First-principles data

GGA-PBEsol predicts that the (100) surface plane of orthorhombic HfO2 (hafnium oxide) (Pmn21, orthorhombic) (8.5 Å film) has a conduction band minimum below the vacuum level of 2.2 eV. Measurements on HfO2 (phase not stated) find an electron affinity of 2.5 eV.
HSE12s predicts that the (100) surface of Al2BP3 (Imm2) (3.6 Å film) has a conduction band minimum below the vacuum level of 3.7 eV.
HLE16 gives the (110) surface plane of tetragonal HfS (hafnium sulfide) (I41md, tetragonal) (8.3 Å film) a conduction band minimum below the vacuum level of 3.4 eV.
DFT-LDA predicts that the (001) surface plane of orthorhombic CaZnO2 (calcium zinc oxide) (Pnma, orthorhombic) (10.7 Å film) has a conduction band minimum below the vacuum level of 4.5 eV.
rev-vdW-DF2 predicts that a sheet of Sn2PtSe6 (R-3) (2 layers) has a conduction band minimum below the vacuum level of 5.0 eV.
r2SCAN+rVV10 predicts that the (010) surface of Mn3ReO6 (P21/c) (5.2 Å film) (remark: not the ground state) has a conduction band minimum below the vacuum level of 4.3 eV.
DFT-LDA predicts that a sheet of Sn5S6Se4 (C2/m) (1 layer) has a conduction band minimum below the vacuum level of 5.4 eV.
MS1 predicts that the (010) surface plane of monoclinic B3PAsSb (Cm, monoclinic) (3.4 Å film) has a conduction band minimum below the vacuum level of 4.0 eV.